DFT results

formula, system, method, remark, result
SiGe (F-43m) with Bi on 0.926% of the Ge sites (2.2×10²⁰ cm⁻³), "ordered alloy, periodic array of neutral dopants, at the undoped r2SCAN lattice, no spin-orbit coupling", LAK on r2SCAN geometries, not checked against measurements, free-electron count per dopant 1
"As-doped Si (Fd-3m, 9.2×10²⁰ cm⁻³, 1.85 at.% substitutional As)", "periodic array of neutral dopants, at the undoped r2SCAN lattice, no spin-orbit coupling", LAK on r2SCAN geometries, not checked against measurements, free-electron count per dopant 1
Si (Fd-3m) with As on 0.781% of the Si sites (3.9×10²⁰ cm⁻³), "periodic array of neutral dopants, at the undoped r2SCAN lattice, no spin-orbit coupling", r2SCAN, not checked against measurements, free-electron count per dopant 1
"SnO2 (tetragonal, P42/mnm) with 3.12% Sb occupancy of the Sn site (8.6×10²⁰ cm⁻³)", "periodic array of neutral dopants, at the undoped r2SCAN lattice, no spin-orbit coupling", LAK on r2SCAN geometries, not checked against measurements, free-electron count per dopant 1
GaN in the P63mc structure containing 9.2×10²⁰ sulfur impurities per cubic centimeter on 2.08% of the nitrogen lattice positions, "periodic array of neutral dopants, at the undoped r2SCAN lattice, no spin-orbit coupling", r2SCAN, not checked against measurements, free-electron count per dopant 1
arsenic-doped 4H-SiC (P6_3mc) with [As_C] = 3.8×10²⁰ cm⁻³ (0.781% of that sublattice), "periodic array of neutral dopants, site beside 4 Si (hexagonal), at the undoped r2SCAN lattice, site symmetry 3m, no spin-orbit coupling", TASK on r2SCAN geometries, "not checked against measurements; another form is close in energy, and other methods may prefer it", free-electron count per dopant 1
3C-SiC (F-43m) with Bi on 3.12% of the Si sites (1.5×10²¹ cm⁻³), "periodic array of neutral dopants, at the undoped r2SCAN lattice, no spin-orbit coupling", HSE06 on r2SCAN geometries, not checked against measurements, free-electron count per dopant 1; calculated undoped band-gap energy Eg0 2.223 eV
F-43m SiGe host with bismuth incorporated at 3.7% of the silicon lattice positions (8.7×10²⁰ cm⁻³), "ordered alloy, periodic array of neutral dopants, at the undoped r2SCAN lattice, no spin-orbit coupling", LAK on r2SCAN geometries, not checked against measurements, free-electron count per dopant 1
ZnO (P63mc) at a doping level of 2.6×10²¹ cm⁻³ (6.25% substitution of Zn by Sc), "periodic array of neutral dopants, at the undoped r2SCAN lattice, no spin-orbit coupling", HSE06 on r2SCAN geometries, not checked against measurements, free-electron count per dopant 1; calculated undoped band-gap energy Eg0 2.514 eV
"P-doped Ge (Fd-3m, 2.0×10²⁰ cm⁻³, 0.463 at.% substitutional P)", "periodic array of neutral dopants, at the undoped r2SCAN lattice, no spin-orbit coupling, conduction band edge taken at L", TASK on r2SCAN geometries, not checked against measurements, free-electron count per dopant 1
InGaZnO4 (R3m) with Ge on 25% of the In sites (3.1×10²¹ cm⁻³), "crystal with Ga and Zn in separate layers, periodic array of neutral dopants, at the undoped r2SCAN lattice, no spin-orbit coupling", r2SCAN, not checked against measurements, free-electron count per dopant 1
β-Ga2O3 (C2/m) with H on 2.78% of the O sites (1.6×10²¹ cm⁻³), "periodic array of neutral dopants, site beside 3 Ga (1 of them tetrahedral), at the undoped r2SCAN lattice, site symmetry m, no spin-orbit coupling", HSE06 on r2SCAN geometries, "not checked against measurements; another form is close in energy, and other methods may prefer it", free-electron count per dopant 1
InGaZnO4 (R3m) with Sb on 25% of the Zn sites (3.1×10²¹ cm⁻³), "crystal with Ga and Zn in separate layers, periodic array of neutral dopants, at the undoped r2SCAN lattice, site symmetry m, no spin-orbit coupling", HSE06 on r2SCAN geometries, not checked against measurements; one dopant per cell can't show mixed charge states, free-electron count per dopant 1
SiGe (F-43m) with Bi on 3.7% of the Ge sites (8.7×10²⁰ cm⁻³), "ordered alloy, periodic array of neutral dopants, at the undoped r2SCAN lattice, no spin-orbit coupling", TASK on r2SCAN geometries, not checked against measurements, free-electron count per dopant 1
InGaZnO4 (R3m) with Nb on 6.25% of the Zn sites (7.7×10²⁰ cm⁻³), "crystal with Ga and Zn in separate layers, periodic array of neutral dopants, at the undoped r2SCAN lattice, no spin-orbit coupling", TASK on r2SCAN geometries, "not checked against measurements; one dopant per cell can't show mixed charge states; dopant states pin the Fermi level, so the carrier count is an estimate", free-electron count per dopant 1.24
InAs (F-43m) with Ge on 6.25% of the In sites (1.1×10²¹ cm⁻³), "periodic array of neutral dopants, at the undoped r2SCAN+rVV10 lattice, no spin-orbit coupling", LAK on r2SCAN geometries, not checked against measurements, free-electron count per dopant 1